- clean Ru(0001) surface, surface Ru atom (bonded to 9 Ru, and to 2 C of the adsorbate; 0.1 Å above the adsorbate-free surface's top heavy atom; one of 2 alike) beside the adsorbed product of the step Ru(EtCp)2 → Ru(EtCp)* + EtCp*, adsorbate coverage of 0.99 per nm²: r2SCAN on r2SCAN+rVV10 geometries (remark: the product may have lower forms) Bader atomic charge q(Ru) in the electronic ground state 0.06 e, Bader charge on Ru in the core-hole state, including the charge of the hole -0.23 e
- Cr/Al(100) (single adatom): transition-state theory on r2SCAN+rVV10 (remark: this method missed its lab check on barriers) jump rate per path along the easiest diffusion direction at 25 °C 20 s⁻¹, jump rate per path along the easiest diffusion direction at 100 °C 3800 s⁻¹, jump rate per path along the easiest diffusion direction at 250 °C 1.5e+06 s⁻¹, jump rate per path along the easiest diffusion direction at 400 °C 4.2e+07 s⁻¹
- perovskite SrTiO₃:Na,Ta (1 Na_Sr + 1 Ta_Ti per 8 f.u.), single SQS supercell, relaxed to zero stress, Cm symmetry, pseudocubic lattice with a ≤ b ≤ c, monodomain at 0 K, strain clamped: GGA-PBEsol (remark: the same calculation in r2SCAN+rVV10 missed its lab check; a very soft mode makes the permittivity uncertain along one axis; the cell is polar, so this may be a frozen ferroelectric's response; omits the quantum motion that keeps real SrTiO3 non-polar) avg. static dielectric constant κ 135, static relative permittivity along the a axis 124, static κ along the b axis 141, ε_c(0) 141
- splitting of CHCHCCCHCHC* into co-products CCHCHCC* and C₂H₂* on the (100) face of iridium: optB88-vdW//rev-vdW-DF2 (remark: not checked against measurements) Δ_rE for separately adsorbed species -0.06 eV
- amorphous HfO₂ with 6.7 OH groups/nm², Si atom (in I3Si; bonded to 3 I, and to O of the surface) of reacted SiI4 (split into I3Si (on O) and I (on Hf)), adsorbate coverage of 0.84 per nm²: r2SCAN+rVV10 (remark: one small patch, and a learned potential made the glass; other products may be lower) shortest Si–I bond length 2.45 Å, longest Si–I bond length 2.48 Å, distance from adsorbate Si to the bonded surface O atom 1.61 Å, Δz above the uppermost heavy atom of the adsorbate-free surface 0.2 Å
- alpha-aluminum(III) oxide, calcium–fluorine complex (CaAl–FO), charge +1, spin 1/2, about C1 symmetry, nucleus: F with 2 Al at 1.83 to 1.99 Å and 1 Ca at 2.10 Å, part of the defect, 5.73 Å from the atom with the most spin: PBEsol on HSE06 geometries (remark: in a test radical the isotropic part was over 25% off the all-electron value) ¹⁹F isotropic hfc constant -0.96 MHz, ¹⁹F dipolar hyperfine coupling T (A∥ = A_iso + 2T) 0.75 MHz
- reactant complex of the gas-phase ligand exchange Mo(CH2CHCH2)Cp(CO)2 + AlI3 → MoCpI(CO)2 + Al(CH2CHCH2)I2, multiplicity = 1: ωB97M-V//ωB97X-D3(BJ) (remark: not checked against measurements) enthalpy relative to the separated reactants at 298 K -89.6 kJ/mol
- amorphous Ga2O3, O atom (of a hydroxyl; neighbours Ga at 1.88 Å (which has 4 O), Ga at 1.94 Å (5 O); H at 0.976 Å; 0.98 Å from the defect) at interstitial H (charge +1; as a hydroxyl; nearest metals Ga at 2.5 Å, Ga at 2.5 Å, Ga at 2.8 Å, Ga at 2.9 Å and Ga at 3.2 Å): r2SCAN ΔSCF (remark: a learned potential made the glass; includes a lasting rearrangement of the glass; without the cell's charged background, about 0.2 eV higher per unit of positive charge) O 1s binding energy relative to the average for oxygen in the defect-free film 1.68 eV
- monoclinic ZrO₂ (P21/c) alloyed with La and Ta at 6.25% and 6.25% of the metal sites, respectively, epitaxially strained to the (001) plane of the polar phase at -2% biaxial strain, in its own lowest-energy orientation, single Zr₂₈La₂Ta₂O₆₄ SQS: HSE06 on r2SCAN+rVV10 geometries (remark: not checked against measurements) total energy difference with respect to the Pca2_1 ferroelectric film -27.8 meV per formula unit
- amorphous phase of In-Ga-Zn-O with 3:2:1 cation stoichiometry, In atom (bonded to 6 O; 3.73 Å from the defect) at an O vacancy holding two H (charge 0; as two H on metals; the missing O was bonded to 3 In and 1 Ga; nearest metals In at 2.1 Å, Ga at 2.2 Å, In at 2.4 Å, In at 2.4 Å and Ga at 3.7 Å): HSE06 on r2SCAN geometries (remark: such values missed their lab check, which had only other elements; a learned potential made the glass) indium-115 quadrupolar coupling C_Q -239 MHz
- first transition state in the aqueous cleavage of the Si-Sb bond of SiH2(OH)-SbH2 (a cluster model of antimony-doped silicon) by F⁻ with NH4⁺, 3 further explicit waters, etchant at 1 mol/L, its parts already together, associative path; at this point: Si-F forms: ωB97M-V/SMD//B3LYP-D4 (remark: the vibrations don't confirm a saddle) Si–Sb(leaving group) Wiberg bond index 0.96, intrinsic atomic orbital (IAO) charge on the Si center 0.88 e, charge of the departing Sb atom in the intrinsic atomic orbital basis 0.15 e, Si-F Wiberg bond order (forming bond) 0.14
- 2H-MoSe₂ (P63/mmc) with a substitutional Sn_Mo density of 6.7×10²⁰ cm⁻³ (4.17% of the Mo sublattice), layered bulk, periodic dopants (q = 0), undoped r2SCAN+rVV10 cell, w/o SOC: r2SCAN on r2SCAN+rVV10 geometries (remark: not checked against measurements) theoretical average energy above E_v of the dopant-induced gap band in the minority-spin channel 0.29 eV, theoretical E_bottom(in-gap impurity band, minority spin) − E_VBM -0.01 eV, theoretical minority-spin in-gap impurity band maximum above the valence band edge 0.45 eV, minority-spin (↓) in-gap IB filling 33 %, Sn character of the minority-spin in-gap impurity band 2 %, weight on the first coordination shell of Sn of the minority-spin impurity band (IB) within the bandgap 7 %
- AlIr (space group Pm3̄m, no. 221), randomly distributed F_Ir substitutional defects, c = 6.1/100 per lattice site, or 12% relative to Ir sites only: GGA-PBEsol (remark: many defects may have changed form on relaxing; not fully relaxed) ρ_calc 12.3 g/cm³, ΔV/V_0 vs. the defect-free crystal with equal site count (uncertainty ≥ 0.5 percentage points) 0.1 %
- the aqueous cleavage of the Si-O bond of Si(OH)3-OH by water (helped by NH3), 3 further explicit waters, etchant at 1 mol/L, associative path: LC-ωPBE-D3(BJ)/SMD//B3LYP-D4 (remark: this method missed its lab check) activation free energy at 25 °C (largest rise from the reactants or any earlier minimum) 65.3 kJ/mol, per-bond log10 TST rate (rate in s⁻¹) for 1 M etchant at T = 25 °C 1.4
- gaseous Co(CO)2(NO)(thf), name: dicarbonyl(nitrosyl)(tetrahydrofuran)cobalt: binary-encounter-Bethe (BEB) theory on G0W0 levels//ωB97X-D3(BJ) (remark: not checked against measurements; spin-contaminated) peak total electron-impact ionisation cross-section 25.9 Å², E(σ_max) for electron-impact ionization 90 eV
- wurtzite ZnO doped with La (8.33% of cation sites), charge-compensated by cation vacancies (4.17% of cation sites), zero stress, single Zn₄₂La₄O₄₈ SQS, homogeneous polarization switching via the nonpolar h-BN-like phase: r2SCAN+rVV10 volume per cation at the transition state 23.54 Å3, lattice parameter ratio c/a of the transition-state structure 1.333, theoretical E_gap (at the transition state) 1.41 eV
- wurtzite aluminium nitride, calcium–hydrogen complex (Ca_Al–Hᵢ), overall spin moment 1 μB when the defect charge is -1, 0 μB when it is -2: HISS (remark: one charge is never the lowest (negative U); the pair isn't bound at some charges; such values missed their lab check) vertical emission energy for recombination of a conduction band electron with the defect in charge state -1 1.87 eV, vertical excitation energy from the defect level to the CBM, initial charge state -2 4.70 eV, vertical transition energy for radiative hole capture, initial charge state -2 1.92 eV, vertical photoionization energy for hole emission from charge state -1 4.75 eV
- hexagonal La2O3 (space group P-3m1), Ge on La's site next to Si on La's site, charge -1, spin 1/2, about C1 symmetry, nucleus: Si with 4 O at 1.62 to 1.68 Å and 1 La at 3.22 Å, part of the defect, 4.25 Å from the atom with the most spin: DD-PBE0 on HSE06 geometries (remark: this charge is never the stable one; the isotropic part lacks core polarization) ²⁹Si Fermi contact term -5.68 MHz, ²⁹Si anisotropic hyperfine parameter b (with A∥ = a + 2b) -0.32 MHz
- cubic BN (F-43m) with Mg on 3.12% of the B sites (2.7×10²¹ cm⁻³), periodic array of neutral dopants, at the undoped r2SCAN lattice: r²SCAN (remark: not checked against measurements) average relative lattice constant change expected on relaxing the supercell 0.890 %, fractional lattice constant change divided by dopant number density 3.35 Å3, theoretical lattice-strain contribution to the doping-induced band gap change -0.035 eV
- gas-phase dissociative electron attachment e⁻ + TeMe(NHtBu) → Te(NHtBu) + CH3⁻: B2GP-PLYP-D3(BJ)//ωB97X-D3(BJ) (remark: not checked against measurements) reaction threshold energy from thermochemistry at 0 K 2.11 eV
- one Pb atom on free-standing monolayer 1H-MoSe2 with a vacancy of one Mo and all its six Se neighbours: rev-vdW-DF2 on r2SCAN+rVV10 geometries (remark: the same calculation in r2SCAN+rVV10 missed its lab check; the empty opening is metastable) most favourable site energy, adatom on the perfect sheet taken as zero -5.18 eV
- H_i near the Al₂O₃/4H-SiC(0001) interface, C-face (0001̄) 4H-SiC/a-Al₂O₃ interface 2, 0.4 Å on the Al₂O₃ side, bonded to 1 C in the +1 state and to 1 C in the -1 state: HSE (remark: one site in one model; the H stays a proton, with its electrons on the stack's own atoms; this method missed its lab check) C1̄3 isotropic hyperfine constant (A_iso) on the maximum-spin atom, charge state 0 62.5 MHz
- Si-doped cubic SrTiO₃ (Pm-3m) with 6.25% of the Ti sites substituted (1.0×10²¹ cm⁻³), neutral dopants on a regular lattice, r2SCAN cell of the dopant-free crystal, SOC off: HSE06 on r2SCAN geometries (remark: not checked against measurements) electron–dopant scattering potential (rms matrix element × cell volume) for states 0.80 Å⁻¹ apart and 0.09 eV from the band edge 60 eV Å³
- rhombohedral YOF (space group R-3m), Cd on Y's site: r²SCAN minimum Cd–O interatomic distance in charge state -4 2.51 Å, displacement of Cd from the lattice site in charge state -4 0.58 Å
- slab of Ge(110) whose top-layer atoms are each capped with one H, etch step (*Ge)(*GeH)2GeH → the surface without it + GeH2(g) (GeH2 leaving, with its neighbour's H), lateral cell size: 1.36 nm²: r2SCAN+rVV10 (remark: for the first to leave a perfect terrace; its k-points omit Γ, so the gap may be too wide) highest occupied energy level of the slab relative to vacuum after the reaction step and removal of any gaseous product -5.05 eV, lowest unoccupied energy level of the slab relative to vacuum after the reaction step and removal of any gaseous product -4.39 eV
- non-crystalline silicon oxycarbide containing 9 atom % C but no H (simulation cell Si₄₂C₁₀O₆₄), reaction Si-C + CH3OH → Si-OCH3 + H-C of one molecule with one Si-C bond, minimum from a search over such bonds: PBE0-D3(BJ) on r2SCAN+rVV10 geometries (remark: barely checked against measurements; the glass is a bond-switching model; probably about 0.2 eV too low, to judge by coupled cluster on molecules) transition-state energy relative to the gas-phase molecule and pristine glass 0.30 eV
- ZrSSe (S-Zr-Se from the bottom) on ZrSe₂ bilayer sliding from AbC AcB to AbC BaC stacking, stacking order: bottom → top, anions: uppercase, in-plane lattices: strained to match: optB86b-vdW (remark: not checked against measurements) lattice constant 3.735 Å, change in electrostatic potential difference across the slab (vacuum above minus vacuum below) -97.2 mV, switchable 2D polarization (half the absolute change in out-of-plane dipole moment per unit area) 0.430 pC/m
- alpha-quartz SiO2 (space group P3221), Re on Si's site, charge 0, spin 1/2, about C2 symmetry, nucleus: Si with 4 O at 1.61 to 1.62 Å, 3.11 Å from the atom with the most spin, mean of 2 alike: DD-PBE0 on HSE06 geometries (remark: the isotropic part lacks core polarization) ²⁹Si Fermi contact term -19.0 MHz, ²⁹Si anisotropic hyperfine parameter b (with A∥ = a + 2b) -1.71 MHz
- amorphous Ga-Zn oxide (Ga:Zn = 1:1), O atom (bonded to 3 Ga and 1 Zn; 3.14 Å from the defect) at an O vacancy holding one H (charge -1; as H on metal; the missing O was bonded to 2 Ga and 1 Zn; nearest metals Ga at 1.2 Å, Ga at 1.7 Å, Zn at 2.7 Å, Ga at 3.5 Å and Zn at 3.6 Å): r²SCAN (remark: not checked against measurements; a learned potential made the glass; metals trap two of the electrons; without the cell's charged background, about 0.2 eV higher per unit of positive charge; with the core hole its sign may differ) initial-state O 1s core-level shift (CLS) from the mean O binding energy in the defect-free film 1.09 eV, initial-state O 1s core-level shift (CLS) from the same atom's binding energy in the pristine structure -0.16 eV
- amorphous phase of In-Ga-Zn-O with 5:1:6 cation stoichiometry, In atom (bonded to 5 O; 3.86 Å from the defect) at interstitial H (charge +1; as a hydroxyl; nearest metals Zn at 2.4 Å, Ga at 2.6 Å, Zn at 2.6 Å, Zn at 2.7 Å and In at 2.8 Å): LAK on r2SCAN geometries (remark: such values missed their lab check, which had only other elements; a learned potential made the glass) indium-115 quadrupolar coupling C_Q -256 MHz
- baddeleyite (zirconium(IV) oxide), fluorine–strontium complex (FO–SrZr), charge 0, spin 1/2, on the O site with 3 Zr at a mean 2.09 Å, about C1 symmetry, nucleus: Zr with 7 O at 2.03 to 2.44 Å, 2.05 Å from the atom with the most spin: DD-PBE0 on HSE06 geometries (remark: this charge is never the stable one) C_Q(⁹¹Zr) 30.0 MHz, Voronoi spin population of the atom -0.016 electrons
- amorphous phase of In-Ga-Zn-O with 5:1:3 cation stoichiometry, In atom (bonded to 5 O; to 6 O without the defect; 2.52 Å from the defect) at an O vacancy (charge +2; the missing O was bonded to 2 In and 2 Zn; nearest metals In at 2.1 Å, Zn at 2.4 Å, In at 2.5 Å, Zn at 2.7 Å and Zn at 2.9 Å): HSE06 on r2SCAN geometries (remark: such values missed their lab check, which had only other elements; a learned potential made the glass; includes a lasting rearrangement of the glass) indium-115 quadrupolar coupling C_Q 216 MHz